[HSE06] P21/c ZrO2 co-doped with 6.25% Gd and 6.25% Ga on the cation sublattice, charge-compensated by vacancies on 3.12% of O sites, no applied stress, one SQS realization with cell contents Zr28Gd2Ga2O62 (remark: not checked against measurements; 4f levels left out): computed Eg (counting any defect levels) = 5.4 eV
[HSE06 on r²SCAN+rVV10 geometries] P21/c Hf0.5Zr0.5O2 with 12.5% of the cations replaced by Al, charge-balanced by O vacancies at 3.12% site concentration, in-plane lattice fixed to the polar phase's (111) plane at 0% biaxial strain, most stable orientation of this phase, one Hf14Zr14Al4O62 special quasirandom structure (remark: not checked against measurements; the monoclinic phase is strongly distorted): computed Eg (counting any defect levels) = 5.2 eV
[RPBE//rev-vdW-DF2] alpha-elemental boron (remark: on a k-mesh that can miss the band edges): computed Eg = 1.4 eV; vs experiment: B (phase not stated): band gap = 1.55 eV (298 K)
[HSE06 on r²SCAN+rVV10 geometries] polar orthorhombic HfO2 (space group Pca2₁), (101) film, -1% epitaxial strain (remark: not checked against measurements): computed Eg = 6.2 eV
[HSE06 on r²SCAN+rVV10 geometries] polar orthorhombic (Pca21) Hf0.5Zr0.5O2 with La on 12.5% of the cation sites and Nb on 12.5% of the cation sites, stress-free, one quasi-random Hf12Zr12La4Nb4O64 cell, uniform polarization reversal with oxygen crossing the cation planes, through Pbcm: computed Eg (at the transition state) = 4.4 eV
[HSE06] wurtzite GaN with Mg on 4.17% of the cation sites and Sn on 4.17% of the cation sites, stress-free, one quasi-random Ga44Mg2Sn2N48 cell (remark: this method missed its lab check): computed Eg (counting any defect levels) = 3.0 eV
[LDA] P21/c ZrO2 with 6.25% of the cations replaced by Ga, charge-balanced by O vacancies at 1.56% site concentration, in-plane lattice fixed to the polar phase's (001) plane at -2% biaxial strain, most stable orientation of this phase, one Zr30Ga2O63 special quasirandom structure (remark: not checked against measurements): computed Eg (counting any defect levels) = 3.5 eV
[PBEsol] Y-doped wurtzite AlN with Y on 33.3% of cation sites, (0001)-oriented film at +3% biaxial strain, single Al32Y16N48 special quasirandom structure (remark: the same calculation in HSE06 missed its lab check): computed Eg (counting any defect levels) = 2.4 eV
[HSE06 on r²SCAN+rVV10 geometries] TiO2:In,Li (rutile, 1 In_Ti + 1 Li_i in 8 f.u.), relaxed to zero stress, lowest-energy configuration sampled, SG P1 (remark: not checked against measurements): computed Eg = 3.8 eV
[DD-PBE0 on r²SCAN+rVV10 geometries] TiO2 (anatase, 8 f.u.) with Ti partially replaced by 1 In and 1 P, most stable of the configurations tested, unstressed, monoclinic Cm (remark: not checked against measurements): computed Eg = 4.0 eV
[LDA] 5-layer stack of WSe2 in AbA BaB CbC BcB CbC stacking, stacking listed bottom to top, anions in uppercase (remark: not checked against measurements): computed Eg = 0.9 eV
[PBEsol] rock salt AlN with Mg on 4.17% of the cation sites and Si on 4.17% of the cation sites, stress-free, one quasi-random Al44Mg2Si2N48 cell (remark: the same calculation in HSE06 missed its lab check): computed Eg (counting any defect levels) = 3.8 eV
[HSE06 on r²SCAN+rVV10 geometries] iron-doped tetragonal HfO2 (space group P42/nmc) with Fe on 18.8% of its cation sites and compensating vacancies on 4.69% of its O sites, no applied stress, one SQS realization with cell contents Hf26Fe6O61 (remark: not checked against measurements; the tetragonal cell is distorted, and is tetragonal only on average): computed Eg (counting any defect levels) = 3.5 eV
[r²SCAN+rVV10] perovskite BaTiO3 with 2 Sn for Ti in 8 formula units, one quasi-random cell, stress-free, space group Cm (remark: not checked against measurements): computed Eg = 2.9 eV
[HSE06 on r²SCAN+rVV10 geometries] polar Pca2₁ phase of ZrO2 with 6.25 cat.% Lu and 6.25 cat.% Nb, no applied stress, one SQS realization with cell contents Zr28Lu2Nb2O64 (remark: not checked against measurements): computed Eg (counting any defect levels) = 4.7 eV
[HSE06 on r²SCAN+rVV10 geometries] polar orthorhombic (Pca21) Hf0.5Zr0.5O2 with Ti on 6.25% of the cation sites, (111)-oriented film at 0% biaxial strain, single Hf15Zr15Ti2O64 special quasirandom structure (remark: not checked against measurements): computed Eg (counting any defect levels) = 4.7 eV
[HSE06 on r²SCAN+rVV10 geometries] TiO2 in the α-PbO2 structure with 2 Ti replaced by Er and 1 oxygen vacancy in a cell of 8 formula units, relaxed to zero stress, lowest-energy configuration sampled, SG P1 (remark: not checked against measurements; the α-PbO2-type cell is probably only metastable; the α-PbO2-type cell is partly reconstructed; the α-PbO2-type cell's phonons weren't tested; 4f levels left out): computed Eg = 4.5 eV
[r2SCAN] ZrO2 (polar orthorhombic Pca2₁) doped with Be on 3.12% of the cation sublattice and charge-balanced by vacancies on 1.56% of O sites, (111)-oriented film at -2% biaxial strain, single Zr31BeO63 special quasirandom structure (remark: not checked against measurements): computed Eg (counting any defect levels) = 4.0 eV
[r²SCAN+rVV10] layered hexagonal (held flat) Al0.67Sc0.33N with compensating vacancies on 4.17% of the cation sites and compensating vacancies on 4.17% of the N sites, no applied stress, one SQS realization with cell contents Al30Sc16N46 (remark: the same calculation in HSE06 missed its lab check): computed Eg (counting any defect levels) = 1.2 eV
[LDA] Ba-substituted Pbca ZrO2 (antipolar orthorhombic), Ba/(all cations) = 3.12%, compensating O vacancy site fraction = 1.56%, in-plane lattice fixed to the polar phase's (111) plane at -2% biaxial strain, most stable orientation of this phase, one Zr31BaO63 special quasirandom structure (remark: not checked against measurements): computed Eg (counting any defect levels) = 3.7 eV
[HSE06 on r²SCAN+rVV10 geometries] ZrO2 (polar orthorhombic Pca2₁) doped with Y on 6.25% of the cation sublattice and charge-balanced by vacancies on 1.56% of O sites, (001)-oriented film at -2% biaxial strain, single Zr30Y2O63 special quasirandom structure (remark: not checked against measurements): computed Eg (counting any defect levels) = 4.8 eV
[DD-PBE0 on r²SCAN+rVV10 geometries] perovskite-type SrTiO3 in which hafnium replaces 1 of the titanium atoms in 4 formula units, (111)-oriented film, in-plane lattice parameters fixed to those of SrRuO3, space group P1 (remark: not checked against measurements; for one orientation of the dopants): computed Eg = 3.7 eV
[HSE06 on r²SCAN+rVV10 geometries] zinc-blende Zn0.67Mg0.33O doped with 4.17% Na on the cation sublattice and compensated by 2.08% vacancies on the O sublattice, no applied stress, one SQS realization with cell contents Zn30Mg16Na2O47 (remark: this method missed its lab check): computed Eg (counting any defect levels) = 2.9 eV
[LDA] orthorhombic Pbca (antipolar) ZrO2 doped with Si at a 3.12% cation-site fraction and made O-deficient by uncompensated vacancies on 1.56% of O sites, no applied stress, one SQS realization with cell contents Zr31SiO63 (remark: not checked against measurements): computed Eg (counting any defect levels) = 1.7 eV
[HSE06 on r²SCAN+rVV10 geometries] Be-doped wurtzite ZnO with Be on 33.3% of cation sites, no applied stress, one SQS realization with cell contents Zn32Be16O48 (remark: this method missed its lab check): computed Eg (counting any defect levels) = 3.7 eV
[HSE06 on r²SCAN+rVV10 geometries] perovskite-phase CaZrO3, (110) epilayer, -2% equibiaxial strain, Pnma (remark: not checked against measurements): computed Eg = 5.7 eV
[HSE06 on r²SCAN+rVV10 geometries] monoclinic HfO2 (space group P21/c) with 75% Zr on the cation sublattice, the dopants stacked plane by plane in adjacent cation planes perpendicular to the c axis of the polar phase, fully relaxed Zr24Hf8O64 supercell: computed Eg (counting any defect levels) = 5.3 eV
[r2SCAN] titanium-doped o-Hf0.5Zr0.5O2 (Pbcn), dopant content 9.38% of cation sites, no applied stress, one SQS realization with cell contents Zr15Hf14Ti3O64 (remark: not checked against measurements): computed Eg (counting any defect levels) = 4.0 eV
[HSE06 on r²SCAN+rVV10 geometries] In-doped wurtzite Al0.67Sc0.33N with In on 12.5% of cation sites, no applied stress, one SQS realization with cell contents Al26Sc16In6N48 (remark: this method missed its lab check): computed Eg (counting any defect levels) = 4.1 eV
[LDA] layered hexagonal (held flat) Al0.75Sc0.25N with Ga on 16.7% of the cation sites, clamped to the wurtzite phase's (0001) plane at 0% biaxial strain, one quasi-random Al28Sc12Ga8N48 cell (remark: the same calculation in HSE06 missed its lab check): computed Eg (counting any defect levels) = 1.7 eV
[HSE06 on r²SCAN+rVV10 geometries] P21/c ZrO2 co-doped with 12.5% Gd and 6.25% Si on the cation sublattice, charge-compensated by vacancies on 3.12% of O sites, no applied stress, one SQS realization with cell contents Zr26Gd4Si2O62 (remark: not checked against measurements; 4f levels left out): computed Eg (counting any defect levels) = 5.3 eV
[r²SCAN+rVV10] AlN (wurtzite), Mg content 16.7% and Ta content 8.33% of cation sites, (0001)-oriented film at +1% biaxial strain, single Al36Mg8Ta4N48 special quasirandom structure (remark: the same calculation in HSE06 missed its lab check): computed Eg (counting any defect levels) = 2.4 eV